Calculated properties

Compound  System  Functional  Remark  BE(C 1s) relative to E_vac of the surface prior to adsorption (single-line experimental calibration) [eV]
aminated m-HfO2(001) surface with bridging NH2 and bridging OH coverages of 3.8 and 3.8 nm⁻², respectively  C atom (bonded to 3 H and N; one of 8 alike) of intact adsorbed Hf(NMe2)4, surface concentration Γ = 0.95 nm⁻²  PBEsol ΔSCF on r2SCAN+rVV10 geometries  its lab check passed, but had no case like this; the surface is metastable, as it has a lower form; at best metastable, as a reacted form is lower  289.42